Computed values

compound; case; functional; remark; activation energy [eV]; energy change of reaction, with the products still adsorbed [eV]; overall reaction energy to the desorbed, non-interacting products [eV]; E_des of the gaseous product [eV]
amorphous HfO2 with 6.7 OH per nm²; "reaction C7H8N* + H* → toluidine at a full inhibitor layer of p-toluidine (bound by toluidine + OH* → C7H8N* + H2O; 4.2 per nm²), 1.19 nm² cell"; rev-vdW-DF2//r2SCAN+rVV10; "r2SCAN+rVV10 missed its lab check on layers' densities and losses; one patch of a glass that a learned potential made"; 0.60; 0.27; 1.27; 1.00